DFT results

At the DD-r²SCANH with spin-orbit coupling level, ZnBe3Te4 (Pmn21) shows a computed band gap of 2.59 eV.
At the r²SCAN level, Ta36CdSi17C18 (P-6m2) shows a computed band gap of 0.00 eV.